Formula	Space group	Case	Functional	Remark	Result
orthorhombic BaVO3Cl	Pnma	at 600 K	r²SCAN	-	lattice thermal conductivity (a) 0.90 W/(m K); lattice thermal conductivity (b) 2.7 W/(m K); lattice thermal conductivity (c) 0.68 W/(m K)
monoclinic Ge2SbS3	P2_1/m	at 600 K	r2SCAN+rVV10	metallic, and in good metals electrons carry most of the heat; the lattice part leaves out scattering by electrons, so may be too high	lattice thermal conductivity (b) 2.4 W/(m K)
monoclinic MgNiFe4O8	C2/m	at 600 K	r2SCAN+U	-	lattice thermal conductivity 11 W/(m K); isotopically pure lattice thermal conductivity 11 W/(m K); lattice thermal conductivity in 100 nm grains 6.7 W/(m K); lattice thermal diffusivity 3.0 mm²/s; isochoric heat capacity 3.67 MJ/(m³ K); heat capacity weighted anharmonic linewidth percent of frequency 2.8
monoclinic Nd2O2(O2)	C2/m	at 300 K	r²SCAN	-	lattice thermal conductivity 11 W/(m K); isotopically pure lattice thermal conductivity 11 W/(m K); lattice thermal conductivity in 100 nm grains 7.0 W/(m K); lattice thermal diffusivity 4.9 mm²/s; isochoric heat capacity 2.31 MJ/(m³ K); heat capacity weighted anharmonic linewidth percent of frequency 1.6
cubic SrCu3Mn4O12	Im-3	at 300 K	r2SCAN+U	-	lattice thermal conductivity 19 W/(m K); isotopically pure lattice thermal conductivity 19 W/(m K); lattice thermal conductivity in 100 nm grains 9.7 W/(m K); lattice thermal diffusivity 5.6 mm²/s; isochoric heat capacity 3.30 MJ/(m³ K); heat capacity weighted anharmonic linewidth percent of frequency 0.95
LaZrSbO6	P312	at 600 K	r²SCAN	-	lattice thermal conductivity 2.7 W/(m K); isotopically pure lattice thermal conductivity 2.7 W/(m K); lattice thermal conductivity in 100 nm grains 2.3 W/(m K); lattice thermal diffusivity 1.0 mm²/s; isochoric heat capacity 2.65 MJ/(m³ K); heat capacity weighted anharmonic linewidth percent of frequency 3.4
tetragonal Cu2MnInS4	I-42m	at 300 K	r²SCAN	metallic, and in good metals electrons carry most of the heat; the lattice part leaves out scattering by electrons, so may be too high	lattice thermal conductivity 11 W/(m K); isotopically pure lattice thermal conductivity 11 W/(m K); lattice thermal conductivity in 100 nm grains 4.6 W/(m K); lattice thermal diffusivity 6.0 mm²/s; isochoric heat capacity 1.88 MJ/(m³ K); heat capacity weighted anharmonic linewidth percent of frequency 1.8
rhombohedral Mg2InSbO6	R3	at 300 K	r²SCAN	-	lattice thermal conductivity (a) 11 W/(m K); lattice thermal conductivity (b) 11 W/(m K); lattice thermal conductivity (c) 12 W/(m K)
hexagonal Mn2Ge	P6_3/mmc	at 300 K	r²SCAN	metallic, and in good metals electrons carry most of the heat; the lattice part leaves out scattering by electrons, so may be too high	lattice thermal conductivity 4.6 W/(m K); isotopically pure lattice thermal conductivity 4.7 W/(m K); lattice thermal conductivity in 100 nm grains 4.0 W/(m K); lattice thermal diffusivity 1.7 mm²/s; isochoric heat capacity 2.71 MJ/(m³ K); heat capacity weighted anharmonic linewidth percent of frequency 1.9
tetragonal PtAlO4	I4_1md	at 600 K	r²SCAN	-	lattice thermal conductivity (a) 16 W/(m K); lattice thermal conductivity (b) 16 W/(m K); lattice thermal conductivity (c) 17 W/(m K)
Ca2CrTaO6	P21/c	at 600 K	r2SCAN+U	-	lattice thermal conductivity 3.6 W/(m K); isotopically pure lattice thermal conductivity 3.6 W/(m K); lattice thermal conductivity in 100 nm grains 2.9 W/(m K); lattice thermal diffusivity 1.1 mm²/s; isochoric heat capacity 3.35 MJ/(m³ K); heat capacity weighted anharmonic linewidth percent of frequency 3.8
tetradymite (Bi14Te13S8)	-	at 300 K	r2SCAN+rVV10	-	lattice thermal conductivity (a) 1.5 W/(m K); lattice thermal conductivity (b) 1.5 W/(m K); lattice thermal conductivity (c) 0.46 W/(m K)